DFT results

a shorted capacitor of wurtzite Al0.67Sc0.33N (0001) between Mo(110) electrodes (8 cation planes thick, ordered alloy with zigzag chains of the rarer cation, at -2% biaxial strain, bcc Mo strained to fit the film, abrupt single-domain model) was studied in PBEsol on r2SCAN+rVV10 geometries (remark: not checked against measurements; the electrode is strained by up to 6.3%), where its out-of-plane electric field in the film (negative when opposite to the polarization) equals 3.4 MV/cm.